First-principles data

r2SCAN+rVV10 run on SrPb₂(BO₃)₂ (P3̄) finished: B–O nearest-neighbor distance = 1.38 angstrom, Pb–O nearest-neighbor distance = 2.20 angstrom, Sr–O nearest-neighbor distance = 2.50 angstrom
r2SCAN meta-GGA run on Au₅Zn₇ (C2/m) finished: Au–Zn nearest-neighbor distance = 2.56 angstrom
r2SCAN meta-GGA run on Sc₂AuSi₂ (P4/mbm) finished: nearest-neighbour Si–Si distance = 2.35 angstrom, Au–Si nearest-neighbor distance = 2.57 angstrom, Sc–Si nearest-neighbor distance = 2.76 angstrom
r2SCAN meta-GGA run on CrFe₄Ir (F4̄3m) finished: nearest-neighbour Fe–Fe distance = 2.37 angstrom, Fe–Ir nearest-neighbor distance = 2.78 angstrom, Cr–Fe nearest-neighbor distance = 2.79 angstrom
r2SCAN+rVV10 run on C₆H₈Cl₄N₄Pt (C2/c) finished: N–H nearest-neighbor distance = 1.01 angstrom, C–H nearest-neighbor distance = 1.08 angstrom, C–N nearest-neighbor distance = 1.33 angstrom, Pt–N nearest-neighbor distance = 2.02 angstrom, Pt–Cl nearest-neighbor distance = 2.33 angstrom
r2SCAN meta-GGA run on HfTi4Rh5 (P4/mmm) finished: Ti–Rh nearest-neighbor distance = 2.62 angstrom, Hf–Rh nearest-neighbor distance = 2.90 angstrom
r2SCAN meta-GGA run on ZrTaRu₂ (Fm3̄m) finished: Ta–Ru nearest-neighbor distance = 2.77 angstrom, Zr–Ru nearest-neighbor distance = 2.77 angstrom
r2SCAN meta-GGA run on SrMg₃Au₃ (P6₃/m) finished: Mg–Au nearest-neighbor distance = 2.71 angstrom, Sr–Au nearest-neighbor distance = 3.11 angstrom
r2SCAN meta-GGA run on ScIr₅Al₄ (P4/mmm) finished: Ir–Al nearest-neighbor distance = 2.55 angstrom, Sc–Ir nearest-neighbor distance = 2.83 angstrom
r2SCAN meta-GGA run on ZrTi5Fe6 (Cmmm) finished: Ti–Fe nearest-neighbor distance = 2.53 angstrom, Zr–Fe nearest-neighbor distance = 2.61 angstrom
r2SCAN meta-GGA run on HfRhIrIn (I4̄m2) finished: Hf–Ir nearest-neighbor distance = 2.81 angstrom, Hf–Rh nearest-neighbor distance = 2.81 angstrom, Rh–In nearest-neighbor distance = 2.81 angstrom
r2SCAN+rVV10 run on Ba₈AuN₂ (C2/c) finished: Ba–N nearest-neighbor distance = 2.44 angstrom, Ba–Au nearest-neighbor distance = 3.33 angstrom
r2SCAN meta-GGA run on YScHg (P21/m) finished: Sc–Hg nearest-neighbor distance = 2.80 angstrom, Y–Hg nearest-neighbor distance = 2.98 angstrom
r2SCAN+U run on Ba₂La₂NiTe₂O₁₂ (R3̄) finished: Te–O nearest-neighbor distance = 1.89 angstrom, Ni–O nearest-neighbor distance = 2.09 angstrom, La–O nearest-neighbor distance = 2.52 angstrom, Ba–O nearest-neighbor distance = 2.70 angstrom
r2SCAN+U run on FrCo₃O₆ (C2/m) finished: Co–O nearest-neighbor distance = 1.87 angstrom, Fr–O nearest-neighbor distance = 3.09 angstrom
r2SCAN meta-GGA run on HeZn₆O₆ (Pm3̄) finished: Zn–O nearest-neighbor distance = 1.97 angstrom, He–O nearest-neighbor distance = 3.12 angstrom